First-principles data

| crystal | symmetry | case | functional | remark | result |
|---|---|---|---|---|---|
| strontium titanium niobium oxide (Sr₂TiNbO₆) | #123 | +0.5% uniaxial strain along [100] | PBE | - | density of states within about 0.2 eV of the Fermi level 0.205 states/eV per atom; energy relative to the unstrained cell 0.235 meV/atom; uniaxial stress, positive in tension 1.426 GPa |
| bismuth ruthenium oxide (BiRuO₃) | #161 | - | PBEsol | - | density of states within about 0.2 eV of the Fermi level 0.617 states/eV per atom; shear modulus (Hill average) 62.02 GPa; Young's modulus (Hill average) 167.6 GPa; elastic constant C11 295.1 GPa; elastic constant C12 208.3 GPa; elastic constant C13 122.8 GPa |
| BaNiS2 | P4/nmm | - | PBEsol | - | density of states within about 0.2 eV of the Fermi level 0.503 states/eV per atom |
| hafnium molybdenum nitride (HfMoN₂) | #164 | - | PBE | doubtful | density of states within about 0.2 eV of the Fermi level 0.286 states/eV per atom |
| Ti-Ru-Al compound Ti₂RuAl | #123 | - | PBEsol | - | density of states within about 0.2 eV of the Fermi level 1.028 states/eV per atom; mean Fermi velocity 2.152 10⁵ m/s |
| nickel aluminum bismuth antimonide (Ni₄Al₂BiSb) | #6 | - | LDA (VWN) | - | density of states within about 0.2 eV of the Fermi level 0.403 states/eV per atom |
| MoSi2-type Ni₂Ta | - | at 3 GPa | PBE | - | density of states within about 0.2 eV of the Fermi level 0.442 states/eV per atom; mean Fermi velocity 4.160 10⁵ m/s; Drude plasma energy (mean over directions) 4.170 eV; Drude plasma energy (in the basal plane) 4.314 eV; Drude plasma energy (along c) 3.865 eV; resistivity times mean free path, ρλ (mean over directions) 13.23 10⁻¹⁶ Ω m² |
| B2 RuTi | - | at 10 GPa | PBE | - | density of states within about 0.2 eV of the Fermi level 0.256 states/eV per atom; mean Fermi velocity 7.604 10⁵ m/s |
| strontium calcium cobalt oxide (SrCaCo₂O₅) | #47 | - | LDA+U | - | density of states within about 0.2 eV of the Fermi level 0.131 states/eV per atom; spin polarisation near the Fermi level -43.13 %; largest spin moment on one atom 2.667 μB |
| Ir2Si3 | P-3m1 | - | LDA (VWN) | - | density of states within about 0.2 eV of the Fermi level 0.238 states/eV per atom |
| IrBC | P63mc | - | PBE | - | density of states within about 0.2 eV of the Fermi level 0.433 states/eV per atom |
| niobium telluride (NbTe₂) | #194 | - | PBE+D3(BJ) | - | density of states within about 0.2 eV of the Fermi level 0.810 states/eV per atom; Drude plasma energy (mean over directions) 3.028 eV; Drude plasma energy (in the basal plane) 3.450 eV; Drude plasma energy (along c) 1.924 eV; resistivity times mean free path, ρλ (mean over directions) 17.93 10⁻¹⁶ Ω m²; resistivity times mean free path, ρλ (in the basal plane) 13.93 10⁻¹⁶ Ω m² |
| V₂Hf₂Si₃Ge | #6 | - | LDA (VWN) | - | density of states within about 0.2 eV of the Fermi level 0.565 states/eV per atom |
| SnZrTe3 | R3m | - | PBE | - | density of states within about 0.2 eV of the Fermi level 0.239 states/eV per atom |
| cadmium tin antimonide (CdSnSb₂) | #160 | -3% biaxial strain in the (0001) plane | revTPSS | - | density of states within about 0.2 eV of the Fermi level 0.217 states/eV per atom; mean Fermi velocity 5.364 10⁵ m/s |
| potassium zirconium tungsten oxide (K₂ZrWO₆) | #123 | +3% shear strain between [110] and [001] | r²SCAN | - | density of states within about 0.2 eV of the Fermi level 0.088 states/eV per atom; energy relative to the unstrained cell 3.031 meV/atom; shear stress 2.423 GPa |